First-principles data

r²SCAN+SOC predicts that MoMnAs (P4̄3m) (uniaxial [110] strain of +1.5%) has a density of electronic states g(E) within roughly 0.4 eV on either side of the Fermi level of 0.403 states/eV per atom.